Computed values

Task: estimate the r2SCAN result for the barium hafnium titanium oxide Ba3Hf2TiO9 (space group P-3m1).
Answer: average Bader volume per Ba atom 21.5 Å³, average Bader volume per Hf atom 9.8 Å³, average Bader volume per Ti atom 7.0 Å³ and average Bader volume per O atom 13.1 Å³

Q: What does r2SCAN give for intermetallic La11Pt4Ga9 (space group Cmmm)?
A: The average Bader volume per La atom is 23.4 Å³, the average Bader volume per Pt atom is 26.4 Å³ and the average Bader volume per Ga atom is 27.2 Å³.

Q: What does r²SCAN+U give for the sodium cobalt oxide Na3CoO3 (space group P-1)?
A: The average Bader volume per Na atom is 8.9 Å³, the average Bader volume per Co atom is 11.4 Å³ and the average Bader volume per O atom is 19.0 Å³.

Q: What does r2SCAN give for the calcium gold nitride Ca3AuN (space group Pnma)?
A: The average Bader volume per Ca atom is 14.6 Å³, the average Bader volume per Au atom is 47.0 Å³ and the average Bader volume per N atom is 20.0 Å³.

Task: estimate the r2SCAN result for the nickel gallium germanide Ni2GaGe2 (space group Pmmn).
Answer: average Bader volume per Ni atom 12.2 Å³, average Bader volume per Ga atom 13.1 Å³ and average Bader volume per Ge atom 16.1 Å³

Task: estimate the r2SCAN result for the magnesium indium nitride Mg2InN (space group Cmcm).
Answer: average Bader volume per Mg atom 6.0 Å³, average Bader volume per In atom 33.8 Å³ and average Bader volume per N atom 21.3 Å³

Q: What does r2SCAN give for MgPdIn5 (space group P4/mmm)?
A: The average Bader volume per Mg atom is 8.0 Å³, the average Bader volume per Pd atom is 21.7 Å³ and the average Bader volume per In atom is 26.5 Å³.

Q: What does r2SCAN give for SiO2 (space group Ima2)?
A: The average Bader volume per Si atom is 2.7 Å³ and the average Bader volume per O atom is 18.5 Å³.

Task: estimate the r2SCAN result for Mn16GeC4 (space group C2/m).
Answer: average Bader volume per Mn atom 11.6 Å³, average Bader volume per Ge atom 16.7 Å³ and average Bader volume per C atom 10.2 Å³

Task: estimate the r2SCAN result for RaGeTeO6 (space group P-6c2).
Answer: average Bader volume per Ra atom 30.1 Å³, average Bader volume per Ge atom 6.2 Å³, average Bader volume per Te atom 8.7 Å³ and average Bader volume per O atom 15.2 Å³

Q: What does r2SCAN give for intermetallic Ta2Nb3Ru3 (space group R3m)?
A: The average Bader volume per Ta atom is 14.7 Å³, the average Bader volume per Nb atom is 14.4 Å³ and the average Bader volume per Ru atom is 18.9 Å³.

Q: What does r2SCAN give for Ba5TaN5 (space group Pbcm)?
A: The average Bader volume per Ba atom is 26.6 Å³, the average Bader volume per Ta atom is 13.1 Å³ and the average Bader volume per N atom is 19.7 Å³.

Task: estimate the r2SCAN result for the chromium rhenium selenide CrRe2Se4 (space group P1).
Answer: average Bader volume per Cr atom 9.7 Å³, average Bader volume per Re atom 14.8 Å³ and average Bader volume per Se atom 26.6 Å³

Q: What does r2SCAN give for the vanadium nickel nitride V3Ni2N (space group P4_132)?
A: The average Bader volume per V atom is 9.5 Å³, the average Bader volume per Ni atom is 13.3 Å³ and the average Bader volume per N atom is 9.2 Å³.

Task: estimate the r2SCAN result for CaAl2Si2 (space group P63/mmc).
Answer: average Bader volume per Ca atom 14.6 Å³, average Bader volume per Al atom 8.4 Å³ and average Bader volume per Si atom 37.1 Å³

Q: What does r2SCAN give for the thallium manganese ruthenium oxide TlMnRuO6 (space group P312)?
A: The average Bader volume per Tl atom is 15.7 Å³, the average Bader volume per Mn atom is 6.6 Å³, the average Bader volume per Ru atom is 9.8 Å³ and the average Bader volume per O atom is 12.0 Å³.

Q: What does r2SCAN give for the strontium gold oxide Sr5Au2O8 (space group I4/mmm)?
A: The average Bader volume per Sr atom is 16.1 Å³, the average Bader volume per Au atom is 16.8 Å³ and the average Bader volume per O atom is 14.0 Å³.

Q: What does r2SCAN give for the silver hafnium nitride AgHf4N3 (space group R-3m)?
A: The average Bader volume per Ag atom is 23.4 Å³, the average Bader volume per Hf atom is 12.8 Å³ and the average Bader volume per N atom is 12.0 Å³.

Task: estimate the r2SCAN result for the strontium titanium oxide SrTiO3 (space group P6_3/mmc).
Answer: average Bader volume per Sr atom 16.1 Å³, average Bader volume per Ti atom 6.6 Å³ and average Bader volume per O atom 13.0 Å³

Task: estimate the r2SCAN result for intermetallic Fe2Ni5 (space group C2/c).
Answer: average Bader volume per Fe atom 10.4 Å³ and average Bader volume per Ni atom 11.2 Å³

Task: estimate the r2SCAN result for Mn2NiSn3 (space group Cmmm).
Answer: average Bader volume per Mn atom 13.0 Å³, average Bader volume per Ni atom 14.4 Å³ and average Bader volume per Sn atom 24.7 Å³

Q: What does r2SCAN give for SrCu2Al (space group P63/mmc)?
A: The average Bader volume per Sr atom is 21.7 Å³, the average Bader volume per Cu atom is 23.6 Å³ and the average Bader volume per Al atom is 15.7 Å³.

Task: estimate the r²SCAN+U result for the rubidium potassium plutonium oxide Rb3K2PuO6 (space group C2/m).
Answer: average Bader volume per Rb atom 25.8 Å³, average Bader volume per K atom 19.3 Å³, average Bader volume per Pu atom 13.3 Å³ and average Bader volume per O atom 16.5 Å³

Task: estimate the r2SCAN result for intermetallic MnRh2Zn (space group Fm-3m).
Answer: average Bader volume per Mn atom 10.1 Å³, average Bader volume per Rh atom 16.7 Å³ and average Bader volume per Zn atom 10.7 Å³